| Crystal | Symmetry | Functional | Result |
|---|---|---|---|
| ordered Mg0.5Zn0.5Al2 | Pmmm | r2SCAN | Zn-3d N(EF) per eV per Zn atom 0.015; Al-3p N(EF) per eV per Al atom 0.32 |
| ZrIn3 | I4/mmm | r2SCAN | Zr-4d N(EF) per eV per Zr atom 0.65; In-5s N(EF) per eV per In atom 0.039; In-5p N(EF) per eV per In atom 0.11 |